DFT results

crystal, symmetry, case, method, remark, result, experiment
AlGa2InO6, "R3, No. 146", "neutral Al(In), pure-element reservoirs, 40-atom supercell", DFT (PBE), -, formation energy -3.44 eV, -
MgZnSnGeO6, R3, -, rigid-ion Morse (force field), -, stiffness matrix element C44 49.73 GPa; ω_max(Γ) of the simulation cell 807.9 1/cm; excess enthalpy over a mechanical mixture of R3 MgZnSn2O6 and R3 MgZnGe2O6 7.770 meV/atom; ν_H 0.302; longitudinal sound speed in the polycrystalline material 6.617 km s⁻¹; isotropic aggregate V_S 3.526 km s⁻¹, -
CoFe3, "Cmmm, No. 65", -, DFT (r2SCAN), -, net spin moment 2.46 μB/atom, CoFe3 (phase not stated): saturation moment per atom 2.5 μB (approximate peak value of Fe-Co alloys near this composition)
ZnPTe3, "C2/m, No. 12", "isolated sheet, layer number N = 1", hybrid DFT (HSE06), -, EA 4.07 eV, -
hafnium, -, "(10-10) surface slab, thickness ≈ 11 Å", r2SCAN+rVV10, -, work function 3.97 eV, -
In2Ga, Fmmm, "(010) surface, 4.8 Å film", PW91, doubtful, electronic density of states near the Fermi level (within about 0.2 eV) 0.642 states/eV per atom, -
ordered Sn0.5Ge0.5O2, "Pmn21, No. 31", -, DFT (PBE), -, ΔH_f -1.58 eV atom⁻¹, -
MgZnO2, Pmc21, "(010) surface, 11.4 Å film", DFT-LDA, -, ionization potential (IP) 6.73 eV, -
CrMo3N4, "P-6m2, No. 187", "Cu(Cr), 1/4 substitution", DFT (r2SCAN), -, electronic density of states near the Fermi level (within about 0.4 eV) 0.440 states/eV per atom, -
(11-20) SnCdS3 surface, "R-3, No. 148", film thickness 13.2 Å, DFT (PBEsol), -, EA 5.55 eV, -
InAl4P3As2, Cm, -, PET-OMat-S (machine-learned potential), -, ΔH_f -0.49 eV atom⁻¹, -
ZnCaMg4Cl12, -, isolated sheet, DFT (r2SCAN), -, mean nearest-neighbour distance 2.503 Å; separation of the outermost nuclei along the surface normal 2.825 Å; lattice constant a 7.381 Å; lattice constant b 9.752 Å; mean bond length at the Ca site for 6-fold coordination 2.690 Å; mean bond length at the Zn site for 6-fold coordination 2.488 Å, -
Sc4InGa2AlN8, Cm, -, PET-MAD-S 1.6+D3(BJ) (machine-learned potential), -, volume per atom 10.5 Å3/atom, -
(001) platinum surface, "Fm-3m, No. 225", film thickness 7.9 Å, DFT (PBE), -, mean nearest-neighbour distance 2.764 Å; slab thickness between the outermost nuclei 5.814 Å; smallest interatomic separation 2.764 Å, -
RbAu4In2, I4/mcm, "Cs substituting for Rb, 1 in 4", DFT (PBEsol), -, electronic density of states near the Fermi level (within about 0.4 eV) 0.331 states/eV per atom, -
(110) NiCoSi2 surface, "Pmm2, No. 25", film thickness 4.3 Å, DFT-LDA, doubtful: it includes the strain energy of another functional's geometry, surface energy 1.82 J m⁻², -
(111) cuprite cuprous oxide surface, -, film thickness 12.2 Å, PBEsol+U, -, EA 4.39 eV, "Cu2O (cuprite, Pn-3m): electron affinity 3.1 eV (300 K, approximate value)"
CaZrIn3Sn3, P4mm, "neutral Ca vacancy, 32-atom cell", DFT (PBE), -, electronic density of states near the Fermi level (within about 0.4 eV) 0.540 states/eV per atom, -
AlIr, -, "(110) surface slab, thickness ≈ 11 Å", DFT (PBEsol), -, lattice constant a 2.989 Å; lattice constant b 4.228 Å; mean nearest-neighbour distance 2.539 Å; separation of the outermost nuclei along the surface normal 8.713 Å, -
(001) B27-titanium monoboride surface, -, film thickness 6.8 Å, DFT (r2SCAN), doubtful: it includes the strain energy of another functional's geometry, surface energy 3.29 J m⁻², -
(010) Al3Ga2InN6 surface, "Cm, No. 8", film thickness 14.4 Å, PET-OMat-S (machine-learned potential), -, surface energy 1.88 J m⁻², -
(11-20) B2AlAsSb2 surface, "P3m1, No. 156", film thickness 7.6 Å, DFT (PBEsol), -, EA 4.51 eV, -
Sn3TiO8, "Cmmm, No. 65", "neutral H(i), 24-site supercell", DFT (PBE), doubtful, net spin magnetic moment per cell 0.001 μB; highest spin magnetic moment among all atomic sites 0.000 μB, -
Cs3BrI2, "Cmmm, No. 65", -, DFT (PBE), -, calculated VBM–CBM gap 3.95 eV, -
(11-20) Ge2SiC surface, "R3m, No. 160", film thickness 7.1 Å, rSCAN, doubtful: it includes the strain energy of another functional's geometry, surface energy 1.04 J m⁻², -
SrCu2Sb2, P4/nmm, "(100) surface, 9.0 Å film", DFT (PBEsol), -, electronic density of states near the Fermi level (within about 0.2 eV) 0.395 states/eV per atom, -
ordered W0.75Mo0.25Se2, "Pmm2, No. 25", "neutral V(Se) (site 4 of 4), pure-element reservoirs, 24-atom supercell", SevenNet-0 (machine-learned potential), doubtful: it includes the strain energy of another functional's geometry, formation energy 2.61 eV, -
ordered Ga0.5Al0.5As, "P3m1, No. 156", "neutral As(Ga) (site 1 of 3), 48-site supercell", DFT (PBE), -, highest spin magnetic moment among all atomic sites 0.001 μB, -
Cu3S4, "Fd-3m, No. 227", -, DFT (r2SCAN), -, density 4.617 g/cm3; mean nearest-neighbour distance 2.266 Å; lattice constant a 9.717 Å; mean bond length at the Cu site for 4-fold coordination 2.316 Å, -
AlIn5P4As2, "Cm, No. 8", "Pb(In) (site 5 of 5), 1/15 substitution", DFT (PBE), -, lattice constant a 15.67 Å; lattice constant b 4.226 Å; lattice parameter c 10.07 Å; mean dopant–neighbour distance over the 4 closest atoms 2.746 Å; per-atom volume change ΔV/V_0 1.503 %, -
cubic indium phosphide, "F-43m, No. 216", "neutral V(P), In-rich limit, 32-atom supercell", SevenNet-0 (machine-learned potential), -, formation energy 1.30 eV, -
(110) TaTiC2 surface, "P4/mmm, No. 123", film thickness 8.8 Å, DFT (PBE), -, surface energy 1.51 J m⁻², -